First-principles data

Formula	Symmetry	System	Functional	Remark	Result
Ga1 Hf1 Zr1	P4/nmm, no. 129	-	BEEF-vdW	-	density of states within about 0.2 eV of the Fermi level 0.946 states/eV per atom
Cu2 Pt1	Fm-3m, no. 225	-	HSE12s	-	density of states within about 0.2 eV of the Fermi level 0.278 states/eV per atom; mean Fermi velocity 4.437 10⁵ m/s
Cd1 Cs2 F6 Na1	Fm-3m, no. 225	-	HSE06	doubtful: the cell's symmetry or starting geometry may have kept it from a lower structure	density of states within about 0.2 eV of the Fermi level 0.822 states/eV per atom
Co1 Cr1 F6	R-3, no. 148	in the unit cell of CoWF6	LDA	doubtful: it relaxed to a cell whose proportions differ from the given one's by over 8%	density of states within about 0.2 eV of the Fermi level 1.702 states/eV per atom; spin polarisation near the Fermi level -11.42 %; largest spin moment on one atom 2.711 μB
Cu1 Pt1 W1	P4/nmm, no. 129	-	HSE06	-	density of states within about 0.2 eV of the Fermi level 0.355 states/eV per atom
Au1 Ni1 Sn1	I4/mmm, no. 139	-0.75% axial strain in the [100] direction	rev-vdW-DF2	-	density of states within about 0.2 eV of the Fermi level 0.660 states/eV per atom
Ba1 Lu1 Te2	R-3m, no. 166	in the unit cell of BaLaTe2	HSE06	-	density of states within about 0.2 eV of the Fermi level 0.485 states/eV per atom; mean Fermi velocity 5.343 10⁵ m/s
Fe1 Pt4 Rh1	Amm2, no. 38	-	r2SCAN	-	density of states within about 0.2 eV of the Fermi level 0.801 states/eV per atom; spin polarisation near the Fermi level -22.09 %; largest spin moment on one atom 3.504 μB
Ti2NbIn	Fm-3m	-	r2SCAN	-	density of states within about 0.2 eV of the Fermi level 0.851 states/eV per atom; mean Fermi velocity 3.736 10⁵ m/s; Drude plasma energy (mean over directions) 4.315 eV; resistivity times mean free path, ρλ (mean over directions) 10.41 10⁻¹⁶ Ω m²
Cu1 Mg1 Nb1 Ni1	F-43m, no. 216	in the unit cell of MgNbIrNi	PBEsol	-	density of states within about 0.2 eV of the Fermi level 0.489 states/eV per atom; mean Fermi velocity 2.716 10⁵ m/s; largest spin moment on one atom 0.000 μB; Drude plasma energy (mean over directions) 2.306 eV; resistivity times mean free path, ρλ (mean over directions) 26.89 10⁻¹⁶ Ω m²
Cu1 Pt1	Pm-3m, no. 221	-	OFR2	-	density of states within about 0.2 eV of the Fermi level 1.262 states/eV per atom; mean Fermi velocity 2.934 10⁵ m/s
Ca1 K1 O2 Rb1	I4mm, no. 107	-	r2SCAN	-	density of states within about 0.2 eV of the Fermi level 0.861 states/eV per atom
Al1 Hf4 N4	I4/m, no. 87	in the unit cell of ScHf4N4	r2SCAN-L	-	density of states within about 0.2 eV of the Fermi level 0.324 states/eV per atom
B4 Hf1 Ni4 Zr1	Cmmm, no. 65	[001], [010] shear strain component = +1.2%	r2SCAN	-	density of states within about 0.2 eV of the Fermi level 0.514 states/eV per atom; energy relative to the unstrained cell 0.779 meV/atom; shear stress 2.083 GPa
Cu7 Ga1	Fm-3m, no. 225	in the unit cell of Cu7Si	r2SCAN+SOC	doubtful: the k-mesh, or the interpolation on it, may be too coarse	density of states within about 0.2 eV of the Fermi level 0.237 states/eV per atom
Al3 Au1 Ca1 Ge2 La2	Amm2, no. 38	-	HSE06	-	density of states within about 0.2 eV of the Fermi level 0.345 states/eV per atom
Ag2 Ni1 Sn2	P-6m2, no. 187	in the unit cell of NiCu2Sn2	MS2	-	density of states within about 0.2 eV of the Fermi level 0.226 states/eV per atom
Cd1 La3	Pm-3m, no. 221	-	PBEsol	doubtful	density of states within about 0.2 eV of the Fermi level 1.242 states/eV per atom; mean Fermi velocity 3.224 10⁵ m/s
1T-palladium diselenide	-	pressurized to 2 GPa	r2SCAN+D3(BJ)	-	density of states within about 0.2 eV of the Fermi level 0.382 states/eV per atom; mean Fermi velocity 5.711 10⁵ m/s
BaZnGa2Al	I-4m2	-	BEEF-vdW	-	density of states within about 0.2 eV of the Fermi level 0.346 states/eV per atom
Mg5In	R32	-	HSE06	-	density of states within about 0.2 eV of the Fermi level 0.354 states/eV per atom
Au3 Pt1	C2/m, no. 12	+2.4% biaxial strain in (001), no Poisson relaxation	SG4	doubtful: the average over energy may be far from the value at the Fermi level itself, and can even change the other way	density of states within about 0.2 eV of the Fermi level 0.418 states/eV per atom
VNb2Pt	P42/mmc	-	LDA	-	density of states within about 0.2 eV of the Fermi level 1.408 states/eV per atom; largest spin moment on one atom 0.000 μB
Al3 Ge2 Rh1 Y3	P-62m, no. 189	-	LDA	-	density of states within about 0.2 eV of the Fermi level 0.288 states/eV per atom